DFT results

vacuum-separated HfO2 (100) slab containing 6 cation planes and constructed from the non-centrosymmetric orthorhombic structure (space group Pca2_1), polar axis [001], bare (1×2) slab, 2 Sm on Hf sites and 1 oxygen vacancy per 51 Å², dopants in the 2nd cation layer by LDA on r2SCAN+rVV10 geometries (remark: the same calculation in r2SCAN+rVV10 missed its lab check; the doped film is only metastable with the dopants in the middle; includes a rearrangement of a face with the dopants in the middle) -> segregation energy from the film's middle (negative if favorable) -0.339 eV per Sm
freestanding (-111)-oriented monoclinic ZrO2 (P21/c) thin film with a thickness of 6 cation layers, clean surfaces, 2 Sm substituting for Zr and 1 O vacancy per 44 Å² cell, dopants in the subsurface (second) cation layer by r2SCAN on r2SCAN+rVV10 geometries (remark: the same calculation in r2SCAN+rVV10 missed its lab check; includes a move of the O vacancy to the surface) -> segregation energy from the film's middle (negative if favorable) -0.491 eV per Sm